Calculated properties

ordered Sc0.5In0.5N (space group P4/mmm), uniaxially strained by +1% along [001], zero transverse strain by DFT (LDA) → mean distance to the nearest neighbour 2.253 Å, shortest distance from N to its first shell of neighbours 2.253 Å, longest distance from N to its first shell of neighbours 2.303 Å
NaNbN2 (space group R-3m), -1% uniaxial deformation along [1-100] by PBE0@PBE → calculated smallest direct gap 3.113 eV
YSc2In2N5 (space group Imm2), (001) plane strained biaxially by -0.8% by DFT (r2SCAN) (remark: without LO-TO splitting) → top optical phonon 617 cm⁻¹
PdNiBi2 (space group P-3m1) by DFT-PBE → volume 21.6 Å³ per atom